{"formula": "cubic Sc2O3", "case": "Na interstitial", "xc": "r²SCAN with HSE06 band edges", "remark": "further charges may be stable", "E_ZPL (hole capture, initial charge 0) [eV]": 4.92, "reorganization energy for hole capture by the q = 0 defect [eV]": 1.08, "mean phonon energy ħω for hole capture at q = 0 [meV]": 60, "lower limit on the Huang–Rhys factor for hole capture by a center of charge 0": 17.8, "classical hole capture barrier (q = 0) [eV]": 3.43, "emission maximum assuming radiative hole capture by a center of charge 0 [eV]": 3.84}
{"formula": "HgCuAgSiS4", "sg": "I-4", "case": "substitutional Eu on the Hg site", "xc": "r²SCAN with HSE06 band edges", "number of unpaired electrons (q = +1)": 6, "number of unpaired electrons (q = 0)": 7}
{"formula": "8H-ZnS", "case": "S-on-Zn antisite, 2b site (1/3, 2/3, 0.75)", "xc": "r²SCAN with HSE06 band edges", "300 K emission peak width (FWHM) for capture of a VBM hole by the -1 charge state [eV]": 0.54}
{"formula": "Be2Si2As3P", "sg": "C2", "case": "H interstitial", "xc": "r²SCAN with HSE06 band edges", "charge-state transition level (+1/-1) referenced to the VBM [eV]": 0.97, "charge-state transition level (+1/-1) under the CBM [eV]": 0.63}
{"formula": "CrKF3(010)", "sg": "C2/m", "case": "outermost layer half a layer of K, subsurface F", "xc": "r²SCAN+U", "atom-projected moment m of the Cr atoms closest to the surface [μB]": 3.02}
{"formula": "Mn23C6", "sg": "Fm-3m", "case": "dilute Al impurity", "xc": "r2SCAN", "remark": "it replaces Mn; with a chemical potential of -0.07 eV for the replaced atom", "solution energy relative to the elemental solute [eV]": -0.74}
{"formula": "Cd7MgTe8", "sg": "F-43m", "case": "substitutional Li on the Cd site, 24g position, fractional coordinates 0.0, 0.25, 0.25, growth environment where the defect forms most readily", "xc": "r²SCAN+rVV10 with HSE06 band edges", "formation energy with the Fermi level at midgap [eV]": 0.22}
{"formula": "PtAg3", "sg": "Pm-3m", "case": "neutral Pt vacancy, Pt-rich", "xc": "r2SCAN", "formation energy E_f [eV]": 0.8}
{"formula": "Janus SnSeS", "sg": "P3m1", "case": "Se-site vacancy", "xc": "HSE06", "remark": "further charges may be stable", "charge-state transition level (+2/+1) referenced to the VBM [eV]": 1.03, "charge-state transition level (+2/+1) under the CBM [eV]": 0.59, "charge-state transition level (+1/0) referenced to the VBM [eV]": 1.06, "donor ionization energy (+1/0) [eV]": 0.56}
{"formula": "ZnCdTe2", "sg": "P-4m2", "case": "H interstitial", "xc": "DD-RSH-CAM", "charge-state transition level (+1/-1) referenced to the VBM [eV]": 1.26, "charge-state transition level (+1/-1) under the CBM [eV]": 0.99}
{"formula": "V4NiS8(31-2)", "sg": "C2/m", "case": "outermost layer S, subsurface S and 2 V, from the bulk band edges", "xc": "r2SCAN", "ionization potential (IP) [eV]": 5.7}
{"formula": "3C-SiC", "case": "substitutional Sr on the Si site, Δμ at the growth limit of lowest defect ΔHf", "xc": "r²SCAN with HSE06 band edges", "formation energy in the +2 charge state with the Fermi level at the valence band maximum [eV]": 5.91, "formation energy in the +1 charge state with the Fermi level at the valence band maximum [eV]": 6.56, "formation energy in the 0 charge state with the Fermi level at the valence band maximum [eV]": 7.74, "formation energy in the -1 charge state with the Fermi level at the valence band maximum [eV]": 9.42, "formation energy in the -2 charge state with the Fermi level at the valence band maximum [eV]": 11.67}